Computed values

Q: What does LAK give for L12 Ni3Fe (Pm-3m) ((001) in-plane biaxial strain of +2%) (remark: doubtful)?
A: The mean Fermi velocity is 3.954 10⁵ m/s.

Task: estimate the PBEsol result for ordered Ta0.5Nb0.5Ru (P4/mmm) ((100) in-plane biaxial strain of +1.5%) (remark: doubtful).
Answer: mean Fermi velocity 3.827 10⁵ m/s and energy relative to the unstrained cell 8.750 meV/atom